Simulation summary

Compound, System, Method, Ga-Cl bond distance (bond that forms during the reaction) [angstrom], Mayer bond index of the Ga-Cl bond that the reaction creates
precursor complex in the gas-phase ligand metathesis of RhCl(CO)2 with Ga(CH3)3 giving Rh(CH3)(CO)2 and Ga(CH3)2Cl, singlet spin state, ωB97X-D3(BJ), 3.42, 0.00